Computed values

crystal; space group; case; method; remark; result
C3H6N8; P-1; at 2 GPa; HSE06+D3(BJ); doubtful; directionally averaged hole effective mass (harmonic mean) 2.667 m0
ZnPbSe2; P4/mmm; -; DFT-r2SCAN; -; "density ρ 7.806 g/cm^3; average nearest-neighbor distance 2.845 Å; a 3.807 Å; c-axis lattice parameter 12.64 Å; avg. NN distance at the Zn site (10 neighbors) 2.978 Å"
Co6WTa; Pmm2; -; DFT-r2SCAN; doubtful: it includes the strain energy of another functional's geometry; E_f 0.03 eV atom⁻¹
vanadium(IV) selenide (VSe2); R-3m; same cell size and shape as SnSe2; SCAN+rVV10; -; net magnetization 0.37 Bohr magnetons per atom
YbBiO4; I41/amd; -; DFT-PBEsol; without LO-TO splitting; top zone-centre optical mode 692 1/cm
Rh3IrCaSr; R3m; -; PET-MAD-S 1.6 (machine-learned potential); -; "elastic stiffness constant C44 36.19 GPa; ν (Hill average) 0.341; longitudinal acoustic velocity (polycrystalline average) 4.462 km s⁻¹; polycrystalline shear wave velocity 2.190 km s⁻¹; θD^el 277.5 K"
Rb3Cl2Br; P-3m1; -; PET-OMAD-S+D3(BJ) (machine-learned potential); -; E_f -2.06 eV atom⁻¹
AlFeRuCr; F-43m; -; DFT (LDA); -; average volume per atom 11.7 Å³/atom
CrSe; Cmcm; -; PET-OMat-S (machine-learned potential); -; E_f -0.28 eV atom⁻¹
B8N2AsP3Sb2; C2; -; DFT-PBEsol; doubtful; directionally averaged hole effective mass (harmonic mean) 0.433 m0
CsRbSn2O3; R-3m; +2.4% shear strain between [1-100] and [0001]; MS2; -; calculated band gap Eg 1.30 eV
Pt2PdTi3Si3; P3m1; -; DFT-r2SCAN; doubtful: the average over energy may be far from the value at the Fermi level itself, and can even change the other way; near-Fermi-level density of states (DOS, window half-width ≈ 0.2 eV) 0.478 states/eV per atom
RuNi3Ti3Al; R3m; -; SevenNet-0 (machine-learned potential); -; "elastic stiffness constant C44 30.92 GPa; ν (Hill average) 0.406; longitudinal acoustic velocity (polycrystalline average) 5.265 km s⁻¹; polycrystalline shear wave velocity 2.094 km s⁻¹; θD^el 296.0 K"
GaV3C; Cmcm; -; PET-MAD-S 1.6 (machine-learned potential); -; "Hill shear modulus 67.48 GPa; Young's modulus E in the Hill approximation 178.0 GPa; ν (Hill average) 0.319; longitudinal acoustic velocity (polycrystalline average) 6.250 km s⁻¹; polycrystalline shear wave velocity 3.225 km s⁻¹; θD^el 469.5 K"
CuAgRb2Te2; P-6m2; same cell size and shape as K2AgCuTe2; DFT-PBEsol; -; calculated smallest direct gap 0.514 eV
kesterite CZGS; -; -; optB88-vdW; -; "directionally averaged hole effective mass (harmonic mean) 0.263 m0; Hill shear modulus 31.29 GPa; Young's modulus E in the Hill approximation 82.51 GPa; elastic stiffness constant C11 100.8 GPa; elastic stiffness constant C12 63.06 GPa"
WLuN3; R3c; -; DD-RSH-CAM; -; calculated band gap Eg 2.35 eV
W2V2S7Te; P3m1; -; r2SCAN+D3(BJ); -; E_f -0.93 eV atom⁻¹
NaAg2PS4; I-42m; -; r2SCAN+D3(BJ); -; average volume per atom 21.8 Å³/atom
Ga4Al3Sb2As5; R3m; -; DFT-HSE06; -; calculated smallest direct gap 0.634 eV
Mo4Nb2W; R3m; -; DFT-r2SCAN; -; near-Fermi-level density of states (DOS, window half-width ≈ 0.2 eV) 0.772 states/eV per atom
Ta5W4Mo; P4/mmm; +1.5% uniaxial strain along [110]; optB88-vdW; -; calculated band gap Eg 0.00 eV
MnC18N5H16O4; P-1; +3% strain applied along the [001] axis; RS-DDH; -; calculated band gap Eg 3.89 eV
SnPdCuAg; Pmmm; -; SG4; -; wavenumber of the lowest-lying optical phonon at the Brillouin zone centre (negative if imaginary) 67.94 1/cm